At the r2SCAN-D4/SMD//B3LYP-D4 level, the aqueous cleavage of the Al-O bond of AlF2(H2O)-OAl(OH)2(H2O) (a cluster model of Al2O3) by H3PO4 (3 further explicit waters, etchant at 1 mol/L, a path on which the metal first binds the new group) (remark: this method missed its lab check; includes the metal's uptake of water; the metal may hold too few waters; forms with a further bridge, which can be much lower, were left out) shows a Gibbs energy of the reactant complex relative to the separated reactants (25 °C) of -27.5 kJ/mol, a Gibbs energy of the first transition state relative to the separated reactants (Al-O forms, 25 °C) of -12.6 kJ/mol, a Gibbs energy of the intermediate relative to the separated reactants (with the bond whole and a new group other than water on the metal, 25 °C) of -54.6 kJ/mol, a Gibbs energy of the second transition state relative to the separated reactants (Al-O breaks, 25 °C) of -21.4 kJ/mol and a Gibbs energy of the product complex relative to the separated reactants (25 °C) of -45.4 kJ/mol.
According to PBEsol on HSE06 geometries, a nearest-neighbor Si(Hf)–Oᵢ pair in monoclinic HfO₂ [P2₁/c] (charge -1, spin 1/2, about C1 symmetry, nucleus: Hf with 7 O at 2.06 to 2.20 Å, 2.14 Å from the atom with the most spin) (remark: this charge is never the stable one; the isotropic part lacks core polarization) has an isotropic ¹⁷⁷Hf hyperfine coupling a of -7.49 MHz and an axial ¹⁷⁷Hf hyperfine coupling b (A∥ = a + 2b) of 0.82 MHz.
At the r2SCAN+rVV10 level, the polar Pca2₁ phase of Hf₀.₅Zr₀.₅O₂ with 6.25 cat.% Ge (clamped to the polar phase's (111) plane at 0% biaxial strain, in its own lowest orientation, one quasi-random Hf15Zr15Ge2O64 cell) (remark: not checked against measurements) shows a shortest edge of the pseudocubic cell of 5.010 Å, a middle edge of the pseudocubic cell of 5.044 Å and a longest edge of the pseudocubic cell of 5.285 Å.
According to LAK on r2SCAN geometries, a Zn atom (bonded to 4 O; to 3 O without the defect; 3.09 Å from the defect) at interstitial H (charge -1; as a hydroxyl; nearest metals Zn at 2.5 Å, Zn at 2.5 Å, Zn at 2.6 Å, Zn at 2.6 Å and Zn at 3.1 Å) in amorphous Ga-Zn oxide (Ga:Zn = 1:5) (remark: such values missed their lab check; a learned potential made the glass; metals trap two of the electrons, and in HSE06 such forms are almost never as stable as charge +1; includes a lasting rearrangement of the glass) has a quadrupole coupling C_Q of ⁶⁷Zn of -19.3 MHz.
At the transition-state theory on optB88-vdW//r2SCAN+rVV10 level, the reaction MoCl5 → MoCl4* + Cl* at a full inhibitor layer of bis(dimethylamino)dimethylsilane (bound by SiMe2(NMe2)2 → SiC6H17N2* + ½ H2; 1.2 per nm²) on clean Pt(111) (1.67 nm² cell, gas at 10 Pa) (remark: not checked against measurements; its electronic state is in doubt; the product can fall back, so it assumes a further step that takes 1 s; with estimated vibrations) shows a log10 of the net rate per site in s⁻¹, ignoring competing reactions (250 °C) of 0.5, a log10 of the net rate per site in s⁻¹, ignoring competing reactions (400 °C) of 0.5 and a log10 of the net rate per site in s⁻¹, ignoring competing reactions (550 °C) of 0.6.
At the HSE06-D3(BJ)//r2SCAN+rVV10 with a CCSD(T) cluster correction level, the etch step (*O)SiF3 + Cl2(g) → *OCl + SiClF3(g) (Cl2 breaking the last Si-O back bond; once the site has reacted with 1 HF) on α-quartz SiO₂(0001) surface with 9.7 geminal OH groups per nm² (1.44 nm² cell) (remark: not checked against measurements) shows an adsorption energy before reaction (negative if bound) of -0.19 eV, a reaction energy (from the separated reactants to the separated products) of 1.66 eV, a reaction energy (from the separated reactants to the adsorbed products, before desorption) of 1.23 eV and a desorption energy of the gaseous product of 0.42 eV.
According to ωB97M-V//ωB97X-D3(BJ), the gas-phase ion-pair formation e⁻ + Ge(OEt)3 → Ge(OEt)2⁻ + OEt⁺ (rearranged) + e⁻ (remark: not checked against measurements) has a thermochemical threshold energy at 0 K of 7.42 eV.
At the PBE0-D3(BJ)/SMD//B3LYP-D4 level, the aqueous cleavage of the Si-O bond of SiF-O at a corner of the cage Si4O6, whose other corners bear H (a cluster model of SiO2) by H3PO4 (3 further explicit waters, etchant at 1 mol/L, associative path) (remark: this method missed its lab check; in ωB97M-V/SMD it lies below a neighboring minimum, so is no barrier from that side) shows a Gibbs energy of the third transition state relative to the separated reactants (H transfer, 25 °C) of 18.5 kJ/mol.
According to optB88-vdW//rev-vdW-DF2, the HCHO adsorbate on the Al/Rh-terminated RhAl(110) facet (remark: the same calculation in rev-vdW-DF2 missed its lab check) has an adsorption energy (negative if bound) of -1.24 eV and a formation energy (against CH4(g), H2O(g) and H2(g)) of 1.02 eV.
According to HISS, the Fᵢ defect in InGaZnO₄ [P2/m] (with its cations ordered, net spin 2 μB at charge +1 and 1 μB at charge 0, in a metastable form at charge 0) (remark: the same atoms are lower as another defect) has a mass-weighted displacement ΔQ between the charge states (+1/0) of 4.94 amu^½ Å and a largest displacement of an atom between the charge states (+1/0) of 0.57 Å.
At the transition-state theory on r2SCAN+rVV10 level, the etch step *CuCl + *Cl → CuCl2(g) (the Cu is an adatom, and takes Cl from the terrace) on Cu(100) with 5.9 Cl per nm² on its terrace (1.01 nm² cell) (remark: not checked against measurements; the products lie above the transition state) shows a log10 of the rate constant of crossing the barrier in s⁻¹ (25 °C) of 11.5 and a log10 of the rate constant of crossing the barrier in s⁻¹ (250 °C) of 12.1.
According to DFT-r2SCAN, a Zn atom (bonded to 4 O; 2.53 Å from the defect) at interstitial H (charge -1; as a hydroxyl; nearest metals In at 2.5 Å, Zn at 2.5 Å, In at 2.6 Å, In at 2.6 Å and Zn at 2.7 Å) in amorphous In-Ga-Zn-O (In:Ga:Zn = 2:1:1) (remark: not checked against measurements; a learned potential made the glass; metals trap two of the electrons, and in HSE06 such forms are almost never as stable as charge +1; without the cell's charged background, about 0.2 eV higher per unit of positive charge; with the core hole its sign may differ) has an initial-state Zn 1s binding-energy shift (relative to its element's mean in the defect-free film) of -0.09 eV and an initial-state Zn 1s binding-energy shift (relative to the same atom without the defect) of 0.29 eV.
According to r2SCAN ΔSCF, a Ga atom (neighbours O at 1.80, 1.82, 1.85 and 2.01 Å; nearest metal Zn at 2.87 Å; 2.4 Å from the defect) at interstitial H (charge +1; as a hydroxyl; nearest metals Ga at 2.4 Å, In at 2.6 Å, In at 2.6 Å, Zn at 2.7 Å and Zn at 2.9 Å) in amorphous In-Ga-Zn oxide (In:Ga:Zn = 1:3:6) (remark: not checked against measurements; a learned potential made the glass; without the cell's charged background, about 0.2 eV higher per unit of positive charge) has a core-level Ga 2p binding-energy shift (relative to its element's mean in the defect-free film) of 0.02 eV.
According to rev-vdW-DF2, Ru in place of one Ta atom 2.2 Å below the Ta(110) surface (remark: this method missed its lab check on pure metals) has a substitution energy (Ru taken from solid Ru, Ta returned to solid Ta) of -0.82 eV and a segregation energy (from the like site 4.6 Å deep, negative if this site is favored) of 0.35 eV.
At the PBE0-D3(BJ) level, the gas-phase reaction ZnH(OtBu) → Zn + tBuOH (remark: not checked against measurements) shows a reaction enthalpy at 298 K of 23.8 kJ/mol and a reaction entropy at 298 K and 1 bar of 110 J/(mol K).
According to RPBE//r2SCAN+rVV10, the reaction HCl(g) → Cl(surface) + 1/2 H2(g) on initially bare Ir(111), after adsorbing 5.2 Cl per nm² (0.76 nm² cell) (remark: r2SCAN+rVV10 missed its lab check) has a mean reaction energy (from zero up to this coverage) of -0.23 eV.
At the a collision-limit estimate on ωB97M(2)//PBE0-D3(BJ) level, the gas-phase reaction Al(SiMe3)3 → Al(SiMe3)2 + SiMe3 (remark: not checked against measurements) shows a log10 of an upper bound on the high-pressure rate constant in s⁻¹ (200 °C) of -11.7, a log10 of an upper bound on the high-pressure rate constant in s⁻¹ (300 °C) of -6.3 and a log10 of an upper bound on the high-pressure rate constant in s⁻¹ (400 °C) of -2.5.
At the DFT-PBEsol level, a 6-atom Pd cluster on bare TiN(111), ending in Ti (unreacted with the surface) (remark: the same calculation in r2SCAN+rVV10 missed its lab check; a larger cell may hold a lower, longer shape; the slab's magnetism may be an artefact) shows an energy of the heaped or upright form less the flat-lying form of 2.75 eV.
According to r2SCAN+rVV10, the reaction Ru(dmbd)(CO)3 → C9H9O3Ru* + H* (by C-H scission; Ru(dmbd)(CO)3 = tricarbonyl(2,3-dimethylbutadiene)ruthenium) at a full inhibitor layer of aniline (bound by aniline → C6H6N* + ½ H2; 1.9 per nm²) on clean Ru(0001) (1.57 nm² cell) (remark: not checked against measurements; an unconfirmed saddle; other bonds change too) has a transition-state energy (relative to the separated reactants) of -2.53 eV and a shift of the transition-state energy by the inhibitor (inhibited less uninhibited surface, each at its best site) of 1.32 eV.
At the r2SCAN + Boltzmann transport with a constant mean free path level, Zr₃NiO [Cmcm] (r2SCAN structure, axes a < c < b) (remark: this method missed its lab check; a component's sign depends on the scattering that is assumed) shows an ordinary weak-field Hall coefficient at 295 K (negative if electron-like) (field along a) of -1.96 ×10⁻¹⁰ m³/C, an ordinary weak-field Hall coefficient at 295 K (negative if electron-like) (field along b) of -3.52 ×10⁻¹⁰ m³/C, an ordinary weak-field Hall coefficient at 295 K (negative if electron-like) (field along c) of 0.558 ×10⁻¹⁰ m³/C and an ordinary weak-field Hall coefficient at 295 K (negative if electron-like) (averaged over directions) of -1.64 ×10⁻¹⁰ m³/C.
At the PBE0-D3(BJ) level, gaseous Ag(hfac)(CNMe) (CNMe: methyl isocyanide, hfac: hexafluoroacetylacetonato) shows a Ag-O distance (centre to ligand) of 2.222 Å, a Ag-C distance (centre to ligand) of 2.011 Å, an intrinsic atomic orbital charge on the central Ag of 0.71 e and a Bader charge on the central Ag of 0.66 e.
At the HSE06 on r2SCAN geometries level, Si (Fd-3m) substitutionally doped with 1.5×10²¹ cm⁻³ Sb (3.12 at.%) (periodic array of neutral dopants, at the undoped r2SCAN lattice, no spin-orbit coupling) (remark: not checked against measurements) shows a Fermi level above the conduction band edge of 0.373 eV.
According to r2SCAN + T-matrix and Boltzmann transport, the Li(C) defect in 4H-SiC [P6₃mc] (4H polytype, quasi-cubic (k) C site, charge +3, Li relaxed off the site, like an interstitial beside a vacancy, no free-carrier scattering, 1e20 defects/cm³) (remark: this method missed its lab check on dopants that give free carriers; the defect's scattering is probably a little low) has a lattice thermal conductivity at 300 K (perpendicular to c) of 172 W/(m K) and a lattice thermal conductivity at 300 K (along c) of 157 W/(m K).
According to ωB97M-V//PBE0-D3(BJ), the gas-phase reaction [La(NCO)3]2 → 2 La(NCO)3 (remark: not checked against measurements; unsure, as CCSD(T) disagrees; the dimer is a loose pair) has a dissociation enthalpy at 298 K of 292.1 kJ/mol, a Gibbs energy of reaction at 298 K and 1 bar of 219 kJ/mol, a Gibbs energy of reaction at 500 K and 1 bar of 173 kJ/mol and a Gibbs energy of reaction at 700 K and 1 bar of 129 kJ/mol.